First-principles data

tetragonal MoRuSi (space group No. 107)
functional: TM
mean density of states in a window of roughly ±0.2 eV centred on E_F: 0.586 states/eV per atom
average v_F: 3.818 10⁵ m/s

VRh3 (space group P63/mmc)
functional: WC
mean density of states in a window of roughly ±0.2 eV centred on E_F: 0.623 states/eV per atom

hexagonal pentacopper silicide (space group No. 189)
functional: WC
mean density of states in a window of roughly ±0.2 eV centred on E_F: 0.306 states/eV per atom

tetragonal SrAuAl3 (space group No. 107)
functional: HISS+SOC
mean density of states in a window of roughly ±0.2 eV centred on E_F: 0.330 states/eV per atom

hexagonal Mg3Y3Zn2Al (space group No. 189)
functional: LDA
mean density of states in a window of roughly ±0.2 eV centred on E_F: 0.606 states/eV per atom

trigonal CV2 (space group No. 164)
functional: r²SCAN
mean density of states in a window of roughly ±0.2 eV centred on E_F: 0.417 states/eV per atom
average v_F: 2.468 10⁵ m/s

orthorhombic PtNO2F6 (space group No. 65)
functional: r²SCAN+rVV10
mean density of states in a window of roughly ±0.2 eV centred on E_F: 0.514 states/eV per atom
spin polarization P close to the Fermi level: -93.45 %
maximum spin magnetic moment on a single atom: 0.423 μB

Ir5RhSi4 (space group C2/m), +2.4% biaxial strain in the (001) plane
functional: PBEsol
mean density of states in a window of roughly ±0.2 eV centred on E_F: 0.234 states/eV per atom
elastic strain energy: 24.91 meV atom⁻¹
⟨σ_∥⟩ (tension positive): 11.45 GPa